Simulation summary

Task: estimate the PBEsol + SOC result for L12 TiPt3 (Pm-3m).
Answer: ħω_ph at 50% of cumulative ρ(77 K) 14 meV

Task: estimate the r²SCAN result for Y3SiTe2 (Immm).
Answer: ħω_ph at 50% of cumulative ρ(77 K) 12 meV

Q: What does r²SCAN give for Rh7Er4Sb6 (Im-3m, cubic)?
A: The ħω_ph at 50% of cumulative ρ(77 K) is 12 meV.

Task: estimate the r²SCAN result for ScTe2 (Immm, orthorhombic).
Answer: ħω_ph at 50% of cumulative ρ(77 K) 9.9 meV

Task: estimate the r²SCAN result for Ti4InN2S (P-6m2, hexagonal).
Answer: ħω_ph at 50% of cumulative ρ(77 K) 25 meV

Task: estimate the r²SCAN result for CdCuSm (P-62m, hexagonal).
Answer: ħω_ph at 50% of cumulative ρ(77 K) 9.3 meV

Q: What does r²SCAN give for CuNiY2 (Amm2, orthorhombic)?
A: The ħω_ph at 50% of cumulative ρ(77 K) is 12 meV.

Q: What does r²SCAN give for LaRuGe (P4/nmm)?
A: The ħω_ph at 50% of cumulative ρ(77 K) is 11 meV.

Task: estimate the PBEsol + SOC result for SrLaPt2As2 (P-3m1).
Answer: ħω_ph at 50% of cumulative ρ(77 K) 8.4 meV

Task: estimate the r²SCAN result for Sn7Ir5 (I4mm, tetragonal).
Answer: ħω_ph at 50% of cumulative ρ(77 K) 9.6 meV

Task: estimate the r²SCAN result for ZnIrRhHf (F-43m, cubic).
Answer: ħω_ph at 50% of cumulative ρ(77 K) 12 meV

Task: estimate the r²SCAN result for AlB2-type Ga2Ba.
Answer: ħω_ph at 50% of cumulative ρ(77 K) 9.6 meV

Q: What does PBEsol + SOC give for Ga5PtSc3 (P-62m, hexagonal)?
A: The ħω_ph at 50% of cumulative ρ(77 K) is 17 meV.

Q: What does r²SCAN give for In3CuPd2La3 (P-62m, hexagonal)?
A: The ħω_ph at 50% of cumulative ρ(77 K) is 10 meV.

Q: What does r²SCAN give for GaNi2Sc3 (P4/mmm, tetragonal)?
A: The ħω_ph at 50% of cumulative ρ(77 K) is 9.6 meV.

Q: What does PBEsol + SOC give for Hf2SnC MAX phase (P63/mmc)?
A: The ħω_ph at 50% of cumulative ρ(77 K) is 14 meV.

Task: estimate the r²SCAN result for Co4Nb4Si7 (I4/mmm, tetragonal).
Answer: ħω_ph at 50% of cumulative ρ(77 K) 21 meV

Task: estimate the r²SCAN result for Al3IrCa2 (P63/mmc, hexagonal).
Answer: ħω_ph at 50% of cumulative ρ(77 K) 18 meV

Q: What does PBEsol + SOC give for TlPdLa (P-62m, hexagonal)?
A: The ħω_ph at 50% of cumulative ρ(77 K) is 8.6 meV.

Q: What does r²SCAN give for Al5Ni2La (Immm, orthorhombic)?
A: The ħω_ph at 50% of cumulative ρ(77 K) is 14 meV.

Task: estimate the r²SCAN result for Y2HfN3 (P-3m1).
Answer: ħω_ph at 50% of cumulative ρ(77 K) 19 meV

Task: estimate the r²SCAN result for ZrRhCu2 (I4/mmm).
Answer: ħω_ph at 50% of cumulative ρ(77 K) 13 meV

Task: estimate the r²SCAN result for Pr3Cu4Sn4 (Immm).
Answer: ħω_ph at 50% of cumulative ρ(77 K) 11 meV

Q: What does r²SCAN give for CoPdP (P4/nmm)?
A: The ħω_ph at 50% of cumulative ρ(77 K) is 13 meV.